DFT results

| Compound | Space group | Theory | Total ms (with SOC) [μB per formula unit] |
|---|---|---|---|
| F₆FrMn₂ | Imma, No. 74 | r²SCAN+U | 9.00 |
| AcCs₂O₁₂Pu₃ | P1̄, No. 2 | r²SCAN | 2.79 |
| Cs₃Ir₂O₆ | R3̄, No. 148 | r²SCAN | 0.84 |
| Hf₇P₄ | C2/m, No. 12 | r²SCAN | 0.46 |
| Ba₂Ir₃MnO₁₂ | R3̄m, No. 166 | r²SCAN | 0.74 |
| Au₂Ba₃ | R3̄, No. 148 | r²SCAN | 0.13 |
| FPb₃Sr₅ | I4/mcm, No. 140 | r²SCAN | 0.31 |
| Ba₂FeIr₃O₁₂ | R3̄m, No. 166 | r²SCAN | 0.15 |